Crystal; Symmetry; Case; Functional; Remark; Result
reaction Ti(CH2)(CH3)Cp2* → Ti(CH3)Cp2* + CH2* on Si-terminated TiSi(210) (axes b < c < a); -; -; harmonic transition-state theory on r2SCAN+rVV10//rev-vdW-DF2; the same calculation in rev-vdW-DF2 missed its lab check on barriers; "log10 k_fwd (s⁻¹) at 200 °C 4.6; log10 k_fwd (s⁻¹) at 300 °C 6.2; log10 k_fwd (s⁻¹) at 400 °C 7.2; log10 of the backward rate constant in site⁻¹ s⁻¹ at 300 °C and unit coverages 4.6"
α-quartz germanium oxide; #152; F incorporated on the O sublattice next to Al incorporated on the Ge sublattice, charge +1, spin 1/2, about C1 symmetry, nucleus: Ge with 4 O at 1.72 to 1.84 Å, 1.84 Å from the atom with the most spin; DD-PBE0 on HSE06 geometries; HSE06, which gave the structure, may spread the hole too far; "⁷³Ge quadrupolar coupling constant -57.7 MHz; spin density integrated over the atom's Voronoi cell -0.009 electrons"
HfSiO4; I41/amd; Al on Si's site next to Ti on Hf's site, charge +1, spin 1, about C1 symmetry; DD-PBE0 on HSE06 geometries; -; "summed spin population Σρ(Al) -0.01 electrons; summed spin population Σρ(Hf) -0.02 electrons; summed spin population Σρ(O) 2.07 electrons; summed spin population Σρ(Si) -0.01 electrons; summed spin population Σρ(Ti) -0.04 electrons"
surface reaction Rh(CH₂CHCH₂)(CO)₂(ads) → Rh(CO)₂(ads) + CH₂CHCH₂(ads) on Rh(111) at an initial CH₂CHCH₂ coverage of 2.0 nm⁻²; -; supercell area of 1.01 nm²; harmonic transition-state theory on optB88-vdW//rev-vdW-DF2; "the same calculation in rev-vdW-DF2 missed its lab check on clean surfaces' barriers; the layer rearranges into a higher form than its reference, and a lower one may exist; DFT didn't follow the whole path; may be too fast, as any rise to the separated fragments isn't counted"; "log10 k_fwd (s⁻¹) at 200 °C 1.2; log10 k_fwd (s⁻¹) at 300 °C 3.2; log10 k_fwd (s⁻¹) at 400 °C 4.5; log10 of the reactive uptake coefficient at 300 °C, excluding site blocking by the layer 0.0"
atomic P on the Si/Ti-terminated C54-TiSi2(131) surface; -; with a < b < c, P at 1.4 atoms/nm², most stable configuration; rev-vdW-DF2; -; "maximum relaxation distance of any host atom 0.15 Å; lattice distortion energy of the host 0.17 eV"
(0001) surface of β-Si₃N₄ with NH₂ and NH coverages of 6.0 and 6.0 nm⁻²; -; intact adsorbed benzotriazole, θ = 0.67 nm⁻²; r2SCAN on r2SCAN+rVV10 geometries; -; vacuum level (VL) shift due to the adsorbate, referenced to the adsorbate-free surface 0.61 eV
hydroxylated m-HfO₂(1̄11) with 2.3 terminal and 2.3 bridging OH groups per nm²; -; "band of the bend of OH bonded to three Hf (mixed with the antisymmetric Mo-O stretch of O bonded to Hf and Mo; motion of the slab's own bonds; the lower in wavenumber of 2 such; one mode per cell) at the reacting site after the step O-H* + O-MoO2Cl* → (O)2MoO2* + HCl (earlier: MoO2Cl2 binds at O-H and loses Cl as HCl), 1.3 nm² surface cell"; PBEsol; "such values missed their lab check in r2SCAN+rVV10; other bonds also changed, which the equation doesn't show; the product may have lower forms; less sure, as it couples to atoms that were held"; harmonic vibrational wavenumber ν̃ 641 1/cm
In-Ga-O in the amorphous phase (In:Ga at. ratio 3:1); -; "O atom (bonded to 3 In and 1 Ga; 3.91 Å from the defect) at an O vacancy holding two H (charge 0; as two H on metals; the missing O was bonded to 2 In and 2 Ga; nearest metals Ga at 1.8 Å, In at 2.3 Å, Ga at 2.5 Å, In at 2.6 Å and Ga at 3.5 Å)"; LAK on r2SCAN geometries; "such values missed their lab check; a learned potential made the glass"; oxygen-17 quadrupolar coupling C_Q 3.84 MHz